amorphous SiO2 with 4.1 OH per nm², band of the antisymmetric deformation of CH3 bonded to N (the lower in wavenumber of 2 such; 2 modes per cell) at the reacting site after the step O-H* + O-Hf(NEtMe)3* → (O)2Hf(NEtMe)2* + HNEtMe (earlier: Hf(NEtMe)4 binds at O-H and loses NEtMe as HNEtMe), 1.5 nm² cell | rev-vdW-DF2 (remark: not checked against measurements; one small patch, and a learned potential made the glass; the product may have lower forms) | infrared intensity per cell for polarization perpendicular to the surface: 7.9 km/mol
clean Si(111)-2×2 with adatoms, band of the antisymmetric C-H stretch of CH3 bonded to Si (2 modes per cell) at the reacting site after the step SiH3CH3(g) → SiH2CH3* + H* (at an adatom and the nearest rest atom (bare Si and bare Si)), cell area 1.5 nm² | PBEsol (remark: not checked against measurements; the product may have lower forms; rough, from few k-points) | IR intensity per cell summed over both in-plane directions: 1.6 km/mol
(0001)-oriented β-Si3N4 with 6.0 NH2 and 6.0 NH surface species per nm², band of the Si-N stretch of NH2 bonded to Hf and Si (mixed with the motion of the slab's own bonds; 4 modes per cell) at the reacting site after the step N-HfCl3* + NH3 → N-HfCl2(NH2)* + HCl (earlier: HfCl4 binds at N-H and loses Cl as HCl), cell area 1.5 nm² | r2SCAN+rVV10 (remark: not checked against measurements; the product may have lower forms; less sure, as it couples to atoms that were held) | infrared intensity per cell for polarization perpendicular to the surface: 94 km/mol
AlN(10-10) with 1 ML NH2 atop surface Al and 1 ML H atop surface N (one per site), band of the wag of NH2 bonded to Al (mixed with the torsion of NH2 bonded to Al; 5 modes per cell) at the reacting site before the step N-H* + HfCl4 → N-HfCl3* + HCl, cell area 0.9 nm² | PBEsol (remark: not checked against measurements; less sure, as it couples to atoms that were held) | infrared intensity per cell for polarization perpendicular to the surface: 0.9 km/mol